First-principles data

Compound	Symmetry	Method	Remark	Mean electron effective mass [electron masses]
monoclinic La3CuO6	P2/m	r²SCAN+D3(BJ)	doubtful	2.08
Li2MgPbSe3S	P1	r²SCAN	doubtful	0.37
tetragonal MgP2	I4122	DFT-LDA	-	0.19
monoclinic NaTlIn2Cl4	P2/m	r²SCAN	-	0.50
rhombohedral ordered In0.75Ga0.25S	R3m	rVV10	-	0.10
orthorhombic ordered Ga0.5Al0.5Sb	Pmm2	r²SCAN	doubtful	0.15
orthorhombic Mg2CdZnTe2Se2	Pmm2	GGA-PBEsol	-	0.13
CdY4Se7	Cm	mBEEF	-	0.65